Calculated properties

A two-dimensional crystal of monoclinic Hf1 S2 Se2 Zr1 [Pm, #6] (1L) was studied in HISS (remark: doubtful), where its electron affinity (EA) equals 4.90 eV.

Within DFT-PBEsol, rhombohedral Ba2 I1 P1 [R3̄m, #166] is found to have a cell volume per atom of 38.7 Å³ per atom.

A sheet of Ga6Te4SeS was studied in DFT-HSE06 (remark: doubtful), where its electron affinity (EA) equals 3.45 eV.

Within DFT-PBEsol, monoclinic MgBi₂O₄ (magnesium bismuth oxide) [C2/m, #12] is found to have a cell volume per atom of 14.8 Å³ per atom.